Computed values

amorphous GaZnO_x (Ga/Zn = 5/1), O atom (neighbours Ga at 1.84 Å (which has 4 O), Ga at 1.85 Å (5 O), Ga at 2.02 Å (4 O); 2.54 Å from the defect) at an O vacancy holding two H (charge 0; as two H on metals; the missing O was bonded to 2 Ga and 1 Zn; nearest metals Ga at 1.7 Å, Ga at 1.9 Å, Zn at 2.0 Å, Ga at 3.0 Å and Ga at 3.2 Å) / r2SCAN (remark: such values missed their lab check; a learned potential made the glass) / quadrupole coupling C_Q of ¹⁷O: 5.27 MHz / field-gradient asymmetry η: 0.15
amorphous In-Ga-Zn-O (In:Ga:Zn = 1:3:6), O atom (bonded to 1 Ga and 3 Zn; 3.04 Å from the defect) at an O vacancy with one H 2.5 Å away (charge -1; as H on metal; the missing O was bonded to 1 Ga and 2 Zn; the metals nearest to the vacant site are Zn at 1.3 Å, Ga at 1.7 Å, Ga at 2.8 Å, Zn at 2.9 Å and Zn at 3.4 Å) / LAK on r2SCAN geometries (remark: such values missed their lab check; a learned potential made the glass; metals trap two of the electrons, and in HSE06 such forms are almost never as stable as charge +1; the sign means little, as η is near 1) / quadrupole coupling C_Q of ¹⁷O: 2.74 MHz